DFT results

According to DFT-PBE, Ta2W2Mo in #107 (biaxial ε∥ = +2%, (001) plane) has a density of states within about 0.2 eV of the Fermi level of 0.542 states/eV per atom, an energy relative to the unstrained cell of 18.05 meV/atom and a mean in-plane stress, positive in tension of 8.570 GPa.